Simulation summary

compound  case  functional  remark  barrier height measured from the adsorbed state [eV]  transition-state energy relative to the separated reactants [eV]
a-Al₂O₃ slab with 7.2 surface OH per nm²  reaction SiMe2(NMe2)2 → SiMe2(NMe2)* + NMe2* (with one of the surface's OH pulled off it and onto the Si in the product's settled form, so that the unit has no bond to the surface; SiMe2(NMe2)2 = bis(dimethylamino)dimethylsilane), in-plane cell area 1.11 nm²  HSE06-D3(BJ)//r²SCAN+rVV10  r2SCAN+rVV10 missed its lab check on barriers; one patch of a glass that a learned potential made; other bonds change too; the saddle covers only part of the step; the slab has a lower form  1.74  0.34
bare β-Mo2N(001)  reaction HfCl4 → HfCl3* + Cl*, 1.44 nm² cell  rev-vdW-DF2//r²SCAN+rVV10  r2SCAN+rVV10 missed its lab check on barriers; its electronic state is in doubt; r2SCAN+rVV10's magnetism here may be an artefact; the slab has a lower form  0.84  -2.69